Simulation summary

crystal & system & theory & remark & result \\
\hline
formation of cyclo[C(CHCH$_{2}$)CHCHCHCH]* and H* from cyclo[C(CHCH$_{3}$)CHCHCHCH]* on the Ni(111) facet & - & harmonic transition-state theory on optB88-vdW//rev-vdW-DF2 & the same calculation in rev-vdW-DF2 missed its lab check on barriers & decadic logarithm of the forward rate coefficient in s⁻¹ at 200 °C 7.0; decadic logarithm of the forward rate coefficient in s⁻¹ at 300 °C 8.1; decadic logarithm of the forward rate coefficient in s⁻¹ at 400 °C 8.8; base-10 logarithm of the per-site reverse rate constant in s⁻¹ at 300 °C and unit coverages 6.6; log10 of the reaction probability per gas-surface collision at 300 °C 0.0 \\
acetone adsorbed on bare anatase TiO2(101) & non-dissociative adsorption, θ = 0.86 nm⁻² & ωB97M-V//r²SCAN+rVV10 & - & E$_{ad}$ (negative values indicate attraction to the surface) -1.19 eV \\
gas-phase reaction InMe2Cl + H2O → InMeCl(OH) + CH4 & - & transition-state theory on ωB97M(2)//PBE0-D3(BJ) & not checked against measurements; the barrier from the reactants' complex may be much higher & decadic logarithm of the rate per molecule (s⁻¹) at T = 200 °C with 100 Pa of the co-reactant -3.9; decadic logarithm of the rate per molecule (s⁻¹) at T = 300 °C with 100 Pa of the co-reactant -2.7; decadic logarithm of the rate per molecule (s⁻¹) at T = 400 °C with 100 Pa of the co-reactant -1.8 \\
a-Si$_{3}$N$_{4}$ surface bearing 4.3 NH$_{2}$ groups and 4.3 NH groups per nm² & reaction [C5H7O2]* + MoCl5 → Cl* + [C5H7O2]MoCl4 at a full inhibitor layer of acetylacetone (enol) (bound by Hacac + NH2* → C5H7O2* + NH3; 3.4 per nm²), slab cell with a surface area of 1.16 nm² & HSE06-D3(BJ)//r²SCAN+rVV10 & not checked against measurements; its edge-sharing tetrahedra may be unusually reactive; one patch of a glass that a learned potential made; the slab has a lower form & reaction energy to the adsorbed products, relative to the separated reactants -0.23 eV; reaction energy to the fully separated products, referenced to the separated reactants -0.60 eV \\
otherwise hydrogen-terminated Si(110) surface & band of the wag of SiH2 bonded to two Si (one mode per cell) at the reacting site after the step Si2H6(g) → Si2H5* + H* (at two bonded surface atoms (bare Si and bare Si)), A$_{cell}$ = 1.3 nm² & r²SCAN+rVV10 & not checked against measurements; this method's intensities are noisy on Si and Ge, and weak ones by twofold or more; the product may have lower forms & integrated IR absorption intensity per cell, polarised along the surface normal 58 km/mol \\
ZrO$_{2}$ with the monoclinic P21/c structure, Li acceptors on 6.25% of the cation sublattice, O-site vacancies (4.69%) providing charge compensation & relaxed lattice parameters and positions (zero stress), one Zr$_{30}$Li$_{2}$O$_{61}$ SQS, no configurational averaging & r²SCAN+rVV10 & - & β 99.1 degrees; volume per cation 34.98 Å³ \\
OH-terminated amorphous SiO$_{2}$ (4.1 OH nm⁻²) & Mo(CO)6 adsorbed on a full inhibitor layer of methanesulfonic acid (bound by MeSO3H + OH* → CH3SO3* + H2O; 3.4 per nm²), less one molecule per cell,, slab cell with a surface area of 1.45 nm² & transition-state theory on HSE06-D3(BJ)//r²SCAN+rVV10 & not checked against measurements; one patch of a glass that a learned potential made; the slab has a lower form; with estimated vibrations & Arrhenius parameter E$_{a}$ of molecular desorption at 250 °C 0.85 eV; log10(k$_{des}$/s⁻¹) for molecular desorption at 150 °C 6.3; log10(k$_{des}$/s⁻¹) for molecular desorption at 250 °C 8.2; log10(k$_{des}$/s⁻¹) for molecular desorption at 350 °C 9.5 \\
BCl$_{3}$⁻ formation from gaseous BCl$_{3}$(NH$_{3}$) by electron-induced dipolar dissociation with loss of NH$_{3}$⁺ & - & r²SCAN-D4//ωB97X-D3(BJ) & not checked against measurements & thermochemical threshold at 0 K 10.23 eV \\